C_i near the Al$_2$O$_3$/4H-SiC(0001) interface, depth 1.7 Å in a-Al$_2$O$_3$ from interface 2 with the C face (000$\bar{1}$) of 4H-SiC, bonding 1Al+2O (charge 0) and 2Al+1O (charge -4)
functional: HISS
remark: one site in one model; one charge is only metastable; the glass itself may hold the carrier; includes a wider rearrangement of the stack; involves a charge that breaks a bond of the interface's own; the defect moves or rebonds away from this site; not converged with the cell's size; the same calculation in HSE06 missed its lab check
transition level above valence band of 4H-SiC (-2/-3): 3.72 eV

aluminum nitride, pair made of hafnium at the aluminum position and hafnium at the aluminum position, charge 0, spin 1, about Cs symmetry, nucleus: Hf with 5 N at 2.05 to 2.90 Å, part of the defect and with the most spin, mean of 2 alike
functional: HSE06
remark: hardly checked against measurements for such a metal; the ground state is unsure; the orbital term is left out, and may be large; the isotropic part lacks core polarization
isotropic ¹⁷⁷Hf hyperfine coupling a: 58.8 MHz
axial ¹⁷⁷Hf hyperfine coupling b (A∥ = a + 2b): 14.3 MHz